Simulation summary

compound, symmetry, functional, remark, "energy of mixing ΔE_mix (reference states: Ba₄Ir₂O₉ and Sr₄Ir₂O₉, both in space group P3̄m1) [meV per atom]"
trigonal Ir₂SrBa₃O₉, P3̄m1, r²SCAN, doubtful: the cell and its end members may not have kept one structure, 14.76